| formula | symmetry | system | functional | mean distance to the nearest neighbour [Å] | height between the outermost atoms [Å] | mean spacing of the layers [Å] |
|---|---|---|---|---|---|---|
| monoclinic ordered MoS₁.₅Se₀.₅ | No. 6 | two-dimensional (2D) nanosheet, 4L | r2SCAN+D3(BJ) | 2.419 | 22.16 | 6.299 |